one-shot HSE06 on r2SCAN+rVV10 orbitals and geometries run on substrate-free ultrathin HfO2 film (polar orthorhombic Pmn21 parent phase, (100) orientation, 8 cation layers), indexed on a 3.4 × 5.1 × 3.8 Å cell, with 3 H2O taken up on each face per 39 Å² cell (remark: not checked against measurements; sensitive to the arrangement of H) finished: ionisation energy change ΔIE from the bare film (bulk band-edge reference, two-face average) = 0.23 eV